First-principles data

HSE06 hybrid DFT gives CsRbSr2Bi2 (space group P4mm, #99) a ρ_calc of 4.532 g cm⁻³, an avg. NN distance r_NN of 3.540 Å, an a of 5.776 Å, a c-axis lattice parameter of 8.915 Å and a mean Bi-site bond distance (CN = 5) of 3.483 Å. r2SCAN meta-GGA gives rocksalt MgTe a ρ_calc of 4.804 g cm⁻³, an avg. NN distance r_NN of 2.972 Å, an a of 5.944 Å and a mean interatomic distance between tellurium and its 6 nearest neighbouring atoms of 2.972 Å. In experiments on MgTe (wurtzite, P63mc), the density is 3.85 g/cm³. r2SCAN meta-GGA predicts that Ca2RuZn3 (space group R-3m) has a ρ_calc of 5.620 g cm⁻³, an avg. NN distance r_NN of 2.826 Å, an a of 5.437 Å, a c-axis lattice parameter of 13.07 Å and a mean Ru-site bond distance (CN = 6) of 2.684 Å. r2SCAN meta-GGA predicts that GaP (space group I4mm, #107) has a ρ_calc of 4.659 g cm⁻³, an avg. NN distance r_NN of 2.373 Å, an a of 3.432 Å, a c-axis lattice parameter of 6.096 Å and a mean Ga-site bond distance (CN = 5) of 2.489 Å. Experimentally, GaP (zincblende, F-43m) has a density of 4138 kg/m³ (298 K). r2SCAN meta-GGA gives Cd4TeO3 (space group P-43m, #215) a ρ_calc of 6.539 g cm⁻³, an avg. NN distance r_NN of 2.308 Å, an a of 5.415 Å, a mean interatomic distance between tellurium and its 4 nearest neighbouring atoms of 2.689 Å and a mean interatomic distance between oxygen and its 4 nearest neighbouring atoms of 2.253 Å. HSE06 hybrid DFT gives KCu2VO4 (space group I-42m) a ρ_calc of 4.444 g cm⁻³, an avg. NN distance r_NN of 1.932 Å, an a of 5.363 Å, a c-axis lattice parameter of 7.305 Å and a mean Cu-site bond distance (CN = 4) of 2.122 Å. r2SCAN meta-GGA gives ScTiS (space group P4/nmm, #129) a ρ_calc of 3.811 g cm⁻³, an avg. NN distance r_NN of 2.529 Å, an a of 3.605 Å, a c-axis lattice parameter of 8.376 Å and an avg. 1NN shell distance (Ti site) of 2.500 Å. r2SCAN meta-GGA predicts that InPtAl5 (space group P4/mmm, #123) has a ρ_calc of 5.847 g cm⁻³, an avg. NN distance r_NN of 2.662 Å, an a of 4.171 Å, a c-axis lattice parameter of 7.260 Å and a mean In-site bond distance (CN = 12) of 2.989 Å.